{"formula": "HfSnO4", "sg": "Cmmm", "case": "(001) plane strained biaxially by +0.5%", "xc": "DFT (PBE)", "volume per atom [A^3/atom]": 12.8}